## Nb₂Se₃Te in P6̄m2
LDA results
volume: 21.9 Å³ per atom

## calcium indium iron fluoride (CaInFeF₆) in P312
r2SCANh results
largest local magnetic moment (spin contribution): 4.230 μ_B

## In3AlP3As in Amm2
GGA-PBEsol results
lowest Γ-point phonon frequency excluding acoustic modes (imaginary reported as negative): 49.19 cm^-1

## indium gallium phosphide (InGa₆P₇) in Imm2, biaxially strained by +0.8% in the (001) plane
GGA-PBEsol results
longest Ga–X distance (X = first-shell neighbor): 2.379 Å
out-of-plane strain ε_⊥ for the (001) orientation: -0.744 %

## AgHgLiS₄Si in I4̄, with the lattice vectors of AgLiHgSiSe₄
Hartree-Fock+SOC results
lowest Γ-point phonon frequency excluding acoustic modes (imaginary reported as negative): 31.15 cm^-1

## Ag₄S₂SeSn₂Te₃ in P1
LDA results
volume: 27.6 Å³ per atom

## Fe-Co-Ga compound FeCo₄Ga₃ in P4/mmm
HSE06 results
total magnetic moment per atom: 0.98 μB/atom

## PRbSe₃ in Immm
GGA-PBEsol results
remark: without LO-TO splitting
top zone-centre optical mode: 496 cm^-1